Formula	System	Theory	Remark	O 1s core-electron binding energy (CEBE) from the adsorbate-free substrate's vacuum level on a scale anchored to one measured line [eV]	O 1s binding energy shift relative to the substrate peak [eV]
α-cristobalite SiO2(101) surface with 4.9 single silanol groups per nm²	surface O atom (bonded to Si, and to Si of the adsorbate; 0.3 Å below the adsorbate-free surface's top heavy atom) beside the adsorbed product of the step O-SiMe3* + H2O2 → O-SiMe2(OMe)* + H2O (earlier: SiMe3(NMe2) binds at O-H and loses NMe2 as HNMe2), θ = 0.61 nm⁻²	PBEsol ΔSCF on r²SCAN+rVV10 geometries	its lab check passed, but had no case like this; the product may have lower forms	537.66	-0.29